With LDA, we obtain for rock-salt YSb (Fm-3m) a density of states within about 0.2 eV of the Fermi level of 0.144 states/eV per atom, a shear modulus (Hill average) of 41.03 GPa, a Young's modulus (Hill average) of 102.7 GPa, an elastic constant C11 of 174.3 GPa, an elastic constant C12 of 16.36 GPa and an elastic constant C44 of 25.61 GPa.
Calculations on Ag3Cu3Sn2 (Pm, No. 6) (+1% uniaxial strain along [001]) with PBE yield a density of states within about 0.2 eV of the Fermi level of 0.285 states/eV per atom and a uniaxial stress, positive in tension of 0.631 GPa.
Calculations on Nb5CN4 (R-3m, No. 166) (at 3 GPa) with LDA yield a density of states within about 0.2 eV of the Fermi level of 0.422 states/eV per atom.
With PBE, we obtain for ordered Ta0.5Nb0.5C (R-3m, No. 166) (+3% biaxial strain in the (0001) plane, other dimensions held) a density of states within about 0.2 eV of the Fermi level of 0.370 states/eV per atom, a mean Fermi velocity of 6.882 10⁵ m/s, an energy relative to the unstrained cell of 43.66 meV/atom and a mean in-plane stress, positive in tension of 19.35 GPa.
Calculations on TaMnNiAl (F-43m, No. 216) with PBE yield a density of states within about 0.2 eV of the Fermi level of 0.747 states/eV per atom and a mean Fermi velocity of 2.980 10⁵ m/s.
With PBE, we obtain for YMg2 (Fd-3m) a density of states within about 0.2 eV of the Fermi level of 1.105 states/eV per atom.
Calculations on GaAlNAs (Pmm2, No. 25) with PBE yield a density of states within about 0.2 eV of the Fermi level of 0.150 states/eV per atom and a mean Fermi velocity of 4.506 10⁵ m/s.
With PBEsol, we obtain for Ru3CoNi4 (P2/m, No. 10) (+2.25% shear strain between [001] and [010]) a density of states within about 0.2 eV of the Fermi level of 1.461 states/eV per atom, a spin polarisation near the Fermi level of -22.81 %, a largest spin moment on one atom of 1.699 μB, an energy relative to the unstrained cell of 2.019 meV/atom and a shear stress of 2.464 GPa.